Simulation summary

scalar-relativistic PBE0 gives a pair of neutral Ca and La atoms in vacuum (lowest electronic state obtained, classical binary collision, repulsive part of the potential only, energy in the centre-of-mass frame) (remark: not checked against measurements) a momentum-transfer cross section (at 100 eV) of 4.85 Å², a momentum-transfer cross section (at 300 eV) of 2.90 Å², a momentum-transfer cross section (at 1000 eV) of 1.46 Å² and a momentum-transfer cross section (at 3000 eV) of 0.739 Å². rev-vdW-DF2 predicts that an ordered monolayer of the phosphonic acid C12H11O3P (R-PO(OH)2 → RPO3H* + H*, R = biphenyl-4-yl, H* on a surface anion) on clean α-Al2O3(0001) surface (remark: not checked against measurements; a small difference, which magnifies errors; at one density or more, protons moved, so the layer isn't quite the equation's product; at one density or more, includes a rearrangement of the surface) has a reaction energy per added molecule (on going from 2.56 to 3.41 per nm², negative if favourable) of -2.1 eV and a reaction energy per added molecule (on going from 3.41 to 5.11 per nm², negative if favourable) of -3.8 eV. PBEsol gives N interstitial at a basal ⟨a⟩ edge dislocation in Ru [P63/mmc] (b = 1/3⟨11-20⟩, ξ ∥ ⟨1-100⟩, gliding on (0001), periodic images of the defect 9.3 Å apart along the line) a distance from N to its nearest atom (at the core) of 1.93 Å, a Löwdin charge of N (at the core) of -0.57 e, a distance of its best site from the core's centre of 1.9 Å and an excess Voronoi volume of its best site in the clean core of 6.4 %. PBE0-D3(BJ) gives gaseous AlMe2Cl(NH3) a Al-C distance (centre to ligand) of 1.960 Å, a Al-Cl distance (centre to ligand) of 2.167 Å, a Al-N distance (centre to ligand) of 2.049 Å, an intrinsic atomic orbital charge on the central Al of 1.07 e and a Bader charge on the central Al of 2.37 e.